Simulation summary

crystal; space group; method; remark; formation enthalpy [eV/atom]; experiment
ScPdCu; I4mm, no. 107; r2SCAN+SOC; -; -0.6; -
HfZr₂Pt₃Sn₃; Amm2, no. 38; HSE; -; -1.0; -
BaO₄IBr; Aea2, no. 41; r2SCAN+D3(BJ)-ATM; -; -1.1; -
Cd₄HgS₄Se; R3m, no. 160; r²SCAN; -; -0.7; -
Ni₂PdO₄; Cmmm, no. 65; r²SCAN; "not the ground state; doubtful: two programs disagree under PBEsol"; -0.8; -
YAgSe₂; Pmm2, no. 25; rSCAN; doubtful: it includes the strain energy of another functional's geometry; -1.3; -
Ge₄Si; C2/m, no. 12; SOGGA; doubtful: it includes the strain energy of another functional's geometry; 0.0; -
HfGe₃Si₂N₈; R3m, no. 160; PET-OMat-S (machine-learned potential); -; -0.4; -
clinopyroxene magnesium metagermanate; -; vdW-DF-cx; doubtful: it includes the strain energy of another functional's geometry; -2.2; MgGeO3 (phase not stated): formation enthalpy = -1208.3 kJ/mol (298 K)
Sc₂InN₃; P2₁/m, no. 11; LDA; doubtful: it includes the strain energy of another functional's geometry; -1.5; -
LiAgSe; Cmme, no. 67; PET-OMat-S+D3(BJ) (machine-learned potential); -; -0.6; -
ZnLaCoAl₂; P4/mmm, no. 123; SevenNet-l3i5 (machine-learned potential); -; -0.3; -
InLaTe₂; R3m, no. 160; vdW-DF2; -; -1.2; -
SrBaBr2; R-3m; r2SCAN+D3(BJ); doubtful: it includes the strain energy of another functional's geometry; -1.8; -
K₂CdO₂; I4/mmm, no. 139; PBEsol+D3(BJ); doubtful: it includes the strain energy of another functional's geometry; -1.2; -
KLaSi₂O₆; Fm3̄m, no. 225; GGA-PBEsol; -; -2.7; -